Task: estimate the DFT-PBEsol result for orthorhombic ordered Ge₀.₂₅Si₀.₇₅O₂ (space group Immm, no. 71) (-1.5% isotropic strain within the (010) plane) (remark: without LO-TO splitting).
Answer: highest phonon wavenumber at q = 0 (without LO–TO splitting) 944 cm-1

Q: What does DFT-PBEsol give for cubic YN (space group Fm3̄m, no. 225) (keeping the InN lattice) (remark: without LO-TO splitting)?
A: The highest phonon wavenumber at q = 0 (without LO–TO splitting) is 278 cm-1.